indium hafnium oxide (In2Hf2O7) (space group C2/m); MACE-MPA-0 (machine-learned potential); E_form -2.68 eV per atom
Mg3Cd3S5Te (space group P3m1); HSE06 hybrid DFT; E_form -1.08 eV per atom